DFT results

At the harmonic transition-state theory on rev-vdW-DF2 level, the reaction HCHO* → HCO* + H* on Rh(111) precovered with 9.9 CO per nm² (1.01 nm² cell) (remark: this method missed its lab check on clean surfaces' barriers; the barrier may be too high, as the path starts above the reactants' lowest state) shows a log10 of the forward rate constant in s⁻¹ at 200 °C of 7.7, a log10 of the forward rate constant in s⁻¹ at 300 °C of 8.5, a log10 of the forward rate constant in s⁻¹ at 400 °C of 9.0 and a common logarithm of the rate constant of the back reaction in s⁻¹ per site, at 300 °C and unit coverages of 6.1.